Computed values

## W (110), bare, reaction Hf(NMe2)4 → C8H23HfN4* + H* (by C-H scission; Hf(NMe2)4 = tetrakis(dimethylamido)hafnium) at a full inhibitor layer of methoxytrimethylsilane (bound by SiMe3(OMe) → SiC4H11O* + ½ H2; 2.7 per nm²), lateral cell area 1.48 nm², under 10 Pa of gas
transition-state theory on optB88-vdW//r2SCAN+rVV10 results
remark: not checked against measurements; an unconfirmed saddle; assumes that the H is carried off; with estimated vibrations
log10 of the net turnover frequency in s⁻¹ at 150 °C, neglecting competing reactions: -13.0
log10 of the net turnover frequency in s⁻¹ at 250 °C, neglecting competing reactions: -11.8
log10 of the net turnover frequency in s⁻¹ at 350 °C, neglecting competing reactions: -11.0

## a-SiO₂ (4.1 OH/nm²), reaction O-H* + Ru(EtCp)2 → O-Ru(EtCp)* + EtCpH (Ru(EtCp)2 = bis(ethylcyclopentadienyl)ruthenium) at a full inhibitor layer of butylphosphonic acid (bound by BuPO3H2 + OH* → PC4H10O3* + H2O; 3.4 per nm²), lateral cell area 1.45 nm², under 10 Pa of gas
transition-state theory on HSE06-D3(BJ)//r2SCAN+rVV10 results
remark: not checked against measurements; from a constrained structure, not a true saddle; one patch of a glass that a learned potential made; the final products' energy is unknown; the slab has a lower form; with estimated vibrations
log10 of the net turnover frequency in s⁻¹ at 150 °C, neglecting competing reactions: -91.1
log10 of the net turnover frequency in s⁻¹ at 250 °C, neglecting competing reactions: -74.3
log10 of the net turnover frequency in s⁻¹ at 350 °C, neglecting competing reactions: -62.9

## amorphous Si₃N₄ with surface densities of 4.3 NH₂ and 4.3 NH per nm², reaction [C2H2N3]* + Ru(EtCp)2 → EtCp* + [C2H2N3]Ru(EtCp) (Ru(EtCp)2 = bis(ethylcyclopentadienyl)ruthenium) at a full inhibitor layer of 1,2,4-triazole (bound by triazole + NH2* → C2H2N3* + NH3; 3.4 per nm²), less one molecule per cell,, lateral cell area 1.16 nm², under 10 Pa of gas
transition-state theory on HSE06-D3(BJ)//r2SCAN+rVV10 results
remark: not checked against measurements; from a constrained structure, not a true saddle; its edge-sharing tetrahedra may be unusually reactive; one patch of a glass that a learned potential made; the final products' energy is unknown; the slab has a lower form; with estimated vibrations
log10 of the net turnover frequency in s⁻¹ at 150 °C, neglecting competing reactions: -58.5
log10 of the net turnover frequency in s⁻¹ at 250 °C, neglecting competing reactions: -47.6
log10 of the net turnover frequency in s⁻¹ at 350 °C, neglecting competing reactions: -40.2

## a-Al₂O₃ (7.2 OH/nm²), reaction OH* + aniline → NHPh* + H2O, lateral cell area 1.11 nm², under 10 Pa of gas
transition-state theory on ωB97M-V//r2SCAN+rVV10 results
remark: r2SCAN+rVV10 missed its lab check on sticking probabilities; one patch of a glass that a learned potential made; the slab has a lower form
log10 of the net turnover frequency in s⁻¹ at 150 °C, neglecting competing reactions: -6.7
log10 of the net turnover frequency in s⁻¹ at 250 °C, neglecting competing reactions: -3.4
log10 of the net turnover frequency in s⁻¹ at 350 °C, neglecting competing reactions: -2.8
log10 of the net turnover frequency in s⁻¹ at 450 °C, neglecting competing reactions: -2.6

## Cu (111), bare, reaction Hf(NEtMe)4 → Hf(NEtMe)3* + NEtMe* (Hf(NEtMe)4 = tetrakis(ethylmethylamido)hafnium), lateral cell area 1.48 nm², under 10 Pa of gas
transition-state theory on rev-vdW-DF2//r2SCAN+rVV10 results
remark: this method missed its lab check on sticking probabilities; the product can fall back, so it assumes a further step that takes 1 s
log10 of the net turnover frequency in s⁻¹ at 150 °C, neglecting competing reactions: 0.9
log10 of the net turnover frequency in s⁻¹ at 250 °C, neglecting competing reactions: -2.5
log10 of the net turnover frequency in s⁻¹ at 350 °C, neglecting competing reactions: -4.7
log10 of the net turnover frequency in s⁻¹ at 450 °C, neglecting competing reactions: -6.3

## bare TiN(100) surface, reaction MoO2Cl2 → MoO2Cl* + Cl* at a full inhibitor layer of acetylacetone (enol) (bound by Hacac → C5H7O2* + ½ H2; 3.4 per nm²), less one molecule per cell,, lateral cell area 1.78 nm², under 10 Pa of gas
transition-state theory on rev-vdW-DF2//r2SCAN+rVV10 results
remark: not checked against measurements; from a constrained structure, not a true saddle; its electronic state is in doubt; the adsorbed precursor is ionized, so this holds only at about one per cell; the rate leaves out the wait in a deeper state, so may be far too fast; the top may be a constrained point on the way into the layer; with estimated vibrations
log10 of the net turnover frequency in s⁻¹ at 250 °C, neglecting competing reactions: 3.8
log10 of the net turnover frequency in s⁻¹ at 400 °C, neglecting competing reactions: 3.0
log10 of the net turnover frequency in s⁻¹ at 550 °C, neglecting competing reactions: 2.2

## a-HfO₂ (6.7 OH/nm²), reaction O-H* + Hf(NMe2)4 → O-Hf(NMe2)3* + HNMe2 (Hf(NMe2)4 = tetrakis(dimethylamido)hafnium) at a full inhibitor layer of iodoethane (bound by EtI → C2H5* + I*; 1.7 per nm²), less one molecule per cell,, lateral cell area 1.19 nm², under 10 Pa of gas
transition-state theory on r2SCAN+rVV10 results
remark: not checked against measurements; one patch of a glass that a learned potential made; other bonds change too; with estimated vibrations
log10 of the net turnover frequency in s⁻¹ at 150 °C, neglecting competing reactions: 4.1
log10 of the net turnover frequency in s⁻¹ at 250 °C, neglecting competing reactions: 3.9
log10 of the net turnover frequency in s⁻¹ at 350 °C, neglecting competing reactions: 2.7

## Ru (0001), bare, reaction HfCp(NMe2)3 → Hf(C5H5)(NMe2)2* + NMe2* (HfCp(NMe2)3 = (cyclopentadienyl)tris(dimethylamido)hafnium) at a full inhibitor layer of C6H6 (bound by C6H6 → C6H6*; 2.5 per nm²), lateral cell area 1.57 nm², under 10 Pa of gas
transition-state theory on r2SCAN+rVV10 results
remark: not checked against measurements; includes a rearrangement of the surface; the inhibitors move aside, over an unknown barrier; the product can fall back, so it assumes a further step that takes 1 s; with estimated vibrations
log10 of the net turnover frequency in s⁻¹ at 150 °C, neglecting competing reactions: -38.5
log10 of the net turnover frequency in s⁻¹ at 250 °C, neglecting competing reactions: -35.1
log10 of the net turnover frequency in s⁻¹ at 350 °C, neglecting competing reactions: -32.7

## Mo (110), bare, reaction [S]* + Mo(CO)6 → [S]Mo(CO)5* + CO at a full inhibitor layer of benzenethiol (bound by PhSH → C6H5* + S* + ½ H2; 2.0 per nm²), lateral cell area 1.54 nm², under 10 Pa of gas
transition-state theory on r2SCAN+rVV10 results
remark: not checked against measurements; an unconfirmed saddle; with estimated vibrations
log10 of the net turnover frequency in s⁻¹ at 150 °C, neglecting competing reactions: -2.0
log10 of the net turnover frequency in s⁻¹ at 250 °C, neglecting competing reactions: -2.3
log10 of the net turnover frequency in s⁻¹ at 350 °C, neglecting competing reactions: -2.5